DFT results

When NbCuN2 in #166 is calculated with HSE06 with spin-orbit coupling where it matters, at 300 K, the HSE06 electron DOS mass is 1.04 mₑ.